Calculated properties

Br3 H1 K4 (Pm-3m, no. 221) was studied in PET-OMAD-S (machine-learned potential), where its B_0 equals 15 GPa.
Al1 In1 P2 (P3m1, no. 156) was studied in PET-OMAD-S (machine-learned potential), where its B_0 equals 73 GPa.
Ag2 Au1 Ga1 (P-6m2, no. 187) was studied in PET-OMat-S (machine-learned potential), where its B_0 equals 87 GPa.
cubic antiperovskite La3AlN (on the lattice of La3InN) was studied in MACE-MPA-0 (machine-learned potential), where its B_0 equals 56 GPa.